Calculations on W(110) with adsorbed N$_{2}$H$_{4}$ and no other surface species or termination layer (molecularly adsorbed at 0.88 per nm²) with rev-vdW-DF2 yield a closest bonding distance of adsorbate N to surface W of 2.28 Å.